{"compound": "PdNO₂F₆", "space_group": "Cmmm", "system": "at a pressure of 1.5 GPa", "method": "SCAN+rVV10", "cell volume per atom [Å³ per atom]": 11}
{"compound": "ScInAlN₃", "space_group": "P3m1", "system": "+2% biaxial strain in (0001), no Poisson relaxation", "method": "OFR2", "E_strain [meV atom⁻¹]": 13.41, "direction-averaged in-plane stress σip (positive for tension) [GPa]": 9.891}
{"compound": "EuFeGe₃", "space_group": "I4mm", "method": "GGA-PBEsol", "cell volume per atom [Å³ per atom]": 18}
{"compound": "Sr₂NiP", "space_group": "Amm2", "system": "in the Ca₂NiP lattice", "method": "r²SCAN", "mean nearest-neighbour distance [Å]": 2.550, "average Sr-site bond length (13 nearest neighbors) [Å]": 3.288}
{"compound": "CuHf2As3", "space_group": "P-4m2", "method": "PET-OMat-S (machine-learned potential)", "lowest optical-branch frequency at the BZ center (negative for an imaginary mode) [cm-1]": 51.42}
{"compound": "Co₂Ni₂GeSi", "space_group": "P4mm", "method": "MACE-MPA-0 (machine-learned potential)", "Hill shear modulus [GPa]": 44.22, "polycrystalline Young's modulus (Hill) [GPa]": 122.3, "second-order elastic constant C11 [GPa]": 196.8, "second-order elastic constant C12 [GPa]": 180.7, "second-order elastic constant C13 [GPa]": 133.4, "second-order elastic constant C33 [GPa]": 287.9}
{"compound": "CdGaAsS", "space_group": "R3m", "method": "r²SCAN", "a [Å]": 4.049, "c lattice constant [Å]": 20.21, "crystal density [g/cm3]": 5.017, "mean nearest-neighbour distance [Å]": 2.419}
{"compound": "TlAuI2", "space_group": "C2/m", "system": "-1% uniaxial strain along [001]", "method": "r²SCAN", "theoretical band gap [eV]": 2.0}